With r2SCAN with spin–orbit coupling, we obtain for hole-type charge carriers in Ag2CdSnTe4 (I-42m) (remark: The undoped crystal's own electrons and holes change the coefficient by 10 μV/K or more up to 10¹⁹ per cm³ at 300 K, up to 10¹⁹ at 600 K and up to 10²⁰ at 900 K, and the second set's often at heavier doping and lower temperature too. Those values, of which some even have their sign reversed, hang on the gap, and on giving electrons and holes the same relaxation time. r2SCAN usually makes a gap too narrow. HSE06 gives these bands a gap of 0.38 eV) a Seebeck coefficient S at room temperature and doping concentration 1e+18 cm⁻³ of 14 μV K⁻¹, a Seebeck coefficient S at room temperature and doping concentration 1e+19 cm⁻³ of 206 μV K⁻¹, a Seebeck coefficient S at room temperature and doping concentration 1e+20 cm⁻³ of 96 μV K⁻¹ and a Seebeck coefficient S at room temperature and doping concentration 1e+21 cm⁻³ of 34 μV K⁻¹.